formula & symmetry & system & functional & remark & result \\
\hline
Nb2TiHf2C2N3 & Imm2, orthorhombic & - & DFT-PBEsol & - & D(E) averaged from about 0.4 eV below to about 0.4 eV above E_F 0.379 states/eV per atom; mixing energy relative to Ti3Nb2C2N3 and Hf3Nb2C2N3 in the Imm2 structure 7.079 meV/atom \\
TiNb2N3 & P21/m & - & DFT-PBEsol & - & D(E) averaged from about 0.4 eV below to about 0.4 eV above E_F 0.371 states/eV per atom \\
antiperovskite AlLa3C & - & Sb replacing Al (Sb_Al), sublattice concentration 1/8 & DFT-PBEsol & - & D(E) averaged from about 0.4 eV below to about 0.4 eV above E_F 0.729 states/eV per atom \\
Ti2ZrN3 & C2/c, monoclinic & - & DFT (LDA) & - & D(E) averaged from about 0.4 eV below to about 0.4 eV above E_F 0.398 states/eV per atom \\
B2NAs & Pm, monoclinic & Si replacing B (Si_B) (site 6 of 6), 16.7% Si doping & r2SCAN+rVV10 & - & D(E) averaged from about 0.4 eV below to about 0.4 eV above E_F 0.136 states/eV per atom \\
TiZrAs2 & P-6m2, hexagonal & Sn replacing As (Sn_As) (next to 6 Zr), sublattice concentration 1/16 & DFT-PBEsol & - & D(E) averaged from about 0.4 eV below to about 0.4 eV above E_F 0.443 states/eV per atom \\
VTaNbC3 & P3m1 & Hf substituting for Nb, 1 in 4 & revTPSS & doubtful: the cells may differ in a second way, such as a distortion that only some of them made, so their differences needn't come from the stated change & D(E) averaged from about 0.4 eV below to about 0.4 eV above E_F 0.362 states/eV per atom \\
TiZrHfN3 & P3m1, trigonal & W replacing Hf (W_Hf), sublattice concentration 1/4 & DFT-PBEsol & - & D(E) averaged from about 0.4 eV below to about 0.4 eV above E_F 0.370 states/eV per atom \\